First-principles data

With MACE-MPA-0 (machine-learned potential), we obtain for Al$_{4}$B$_{4}$Sb$_{5}$As$_{3}$ (P3m1, #156) a cell volume per atom of 22 Å³ per atom.
With LDA, we obtain for GeS$_{2}$ (P4$_{2}$/nmc, #137) (-3% biaxial strain in the (001) plane) a strain energy E$_{s}$ of 16.67 meV atom⁻¹ and an avg. in-plane stress (+ = tension) of -4.486 GPa.
With LDA, we obtain for PtMn$_{3}$ (P$\bar{4}$m2, #115) a net spin moment of 0.0 Bohr magnetons per atom.
With PBEsol, we obtain for InTe (Fm$\bar{3}$m, #225) a bulk modulus B of 49 GPa. Experimentally, it has a bulk modulus of 69.7 GPa (6-coordinate).
With vdW-DF-cx, we obtain for VRuO$_{4}$ (Cmmm, #65) (+3% biaxial strain in the (001) plane) a near-Fermi-level density of states (DOS, window half-width ≈ 0.2 eV) of 0.517 states/eV per atom.
Calculations on Al$_{3}$PtPd$_{3}$Ge (R3, #146) (-0.8% biaxial strain in the (0001) plane) with PBEsol yield a lattice parameter a of 6.857 angstrom, a lattice parameter c of 8.454 angstrom, a ρ$_{calc}$ of 9.667 g/cm^3, an average distance from each atom to its closest neighbor of 2.572 angstrom, a shortest Pd–neighbor distance in the first coordination shell of 2.570 angstrom and a longest Pd–neighbour distance in the first coordination sphere of 3.020 angstrom.
With PET-OMat-S (machine-learned potential), we obtain for PtCo2NiB4 (Pm) (-1.5% biaxial strain in the (100) plane) a strain energy E$_{s}$ of 4.398 meV atom⁻¹ and an avg. in-plane stress (+ = tension) of -5.532 GPa.
With LDA, we obtain for Sc$_{2}$CdS$_{4}$ thiospinel a heat of formation of -1.7 eV atom⁻¹.
With PBE, we obtain for ordered Sn$_{0.25}$Si$_{0.75}$O$_{2}$ (Pmm2, #25) (-1% uniaxial strain along [001]) a longest Si–neighbour distance in the first coordination sphere of 1.960 angstrom and an average Poisson strain of 0.364 %.
With MACE-MPA-0 (machine-learned potential), we obtain for spinel VMg$_{2}$O$_{4}$ (+2.4% shear strain between [001] and [110]) a strain energy E$_{s}$ of 1.712 meV atom⁻¹ and a shear component of the stress tensor of 2.113 GPa.
Calculations on ReRu (P3m1) (+3% biaxial strain in the (0001) plane, other dimensions held) with PET-OMat-S (machine-learned potential) yield a strain energy E$_{s}$ of 56.73 meV atom⁻¹ and an avg. in-plane stress (+ = tension) of 19.40 GPa.
With WC, we obtain for AlLiS$_{2}$ (P3m1, #156) (+3% biaxial strain in the (0001) plane) a strain energy E$_{s}$ of 10.58 meV atom⁻¹ and an avg. in-plane stress (+ = tension) of 2.927 GPa.
With SevenNet-0+D3(BJ) (machine-learned potential), we obtain for KLaSn2O6 (Amm2) a cell volume per atom of 14 Å³ per atom.
With HSE06@PBE, we obtain for Hf3Sn3N8 (R-3m) a calculated lowest direct bandgap of 1.329 eV.
With PET-OMAD-S (machine-learned potential), we obtain for MoV$_{2}$S$_{6}$ (P4$_{2}$/mnm, #136) a cell volume per atom of 17 Å³ per atom.
Calculations on Al$_{3}$Ga$_{2}$InSb$_{6}$ (Cm, #8) with PET-MAD-S 1.6 (machine-learned potential) yield a cell volume per atom of 30 Å³ per atom.